DFT results

DFT (PBEsol) gives Al4NP2As in P-4m2 a Hill-averaged shear modulus GH of 49.22 GPa, an E_Hill of 126.4 GPa, an elastic stiffness c11 of 179.7 GPa, an elastic stiffness c12 of 55.14 GPa and an elastic stiffness c13 of 75.23 GPa. DFT (PBEsol) gives monoclinic Ba2Sr3CaO6 in C2/m, #12 an E_f of -2.7 eV/atom. HISS+SOC predicts that orthorhombic Y2ZnSb in Amm2, #38 has a theoretical band-gap energy of 0.0 eV. r2SCAN+D3(BJ) gives orthorhombic MgZnGeO4 in Cmc21, #36 (remark: doubtful: it includes the strain energy of another functional's geometry) an energy relative to the composition-weighted average of Mg2GeO4 and Zn2GeO4 in their Cmc21 forms of 0.987 meV per atom. r2SCAN meta-GGA gives tetragonal magnesium selenate in I-4, #82 (+1.5% equibiaxial strain in (001), other strain components zero) a lowest optical phonon frequency at Γ (imaginary shown as negative) of 95.45 cm⁻¹, an ε∞ (isotropic average) of 2.079, a n∞ (orientational average) of 1.442 and an optical birefringence (extraordinary minus ordinary) of 0.003. PET-MAD-S 1.6 (machine-learned potential) gives In4GaN3As2 in R3m (remark: without LO-TO splitting) a top zone-centre optical mode of 551 cm⁻¹. optPBE-vdW gives rhombohedral BaRuF6 in R-3m, #166 a lowest optical phonon frequency at Γ (imaginary shown as negative) of -38.51 cm⁻¹. HSE06 hybrid DFT gives cubic tricopper silicide in Pm-3m, #221 (in the Ni3Si lattice) a DOS near EF (about ±0.2 eV) of 0.190 states/eV per atom and a mean Fermi speed of 13.06 10⁵ m/s. DFT (PBEsol) predicts that tetragonal KMnSe2 in I-4m2, #119 (in the KMnTe2 lattice) has a net magnetization of 1.0 μB/atom. HISS gives Nb2CuAl3 in R-3m a volume per atom of 15 Å³ per atom. DFT (PBEsol) gives tetragonal Ni2AuCd in P4/mmm, #123 a DOS near EF (about ±0.2 eV) of 0.982 states/eV per atom and a mean Fermi speed of 2.889 10⁵ m/s. r2SCAN+D3(BJ)-ATM predicts that MgGa2SnN4 in I-42m has a volume per atom of 12 Å³ per atom. HSE06 hybrid DFT predicts that orthorhombic Ta3W2Mo in Cmmm, #65 has an aggregate compressional wave velocity VP of 4.606 km/s, a transverse acoustic velocity vT in polycrystalline form of 2.100 km/s and a θD from elastic constants of 275.7 K. HSE06 hybrid DFT predicts that monoclinic Co2CuAl5 in Pm, #6 has a theoretical band-gap energy of 0.0 eV. HSEsol predicts that orthorhombic Ti3TaNi2 in Fmm2, #42 has a volume per atom of 14 Å³ per atom. HSE06 hybrid DFT predicts that Y2Sc2Sn2N in I4/mmm has a volume per atom of 22 Å³ per atom.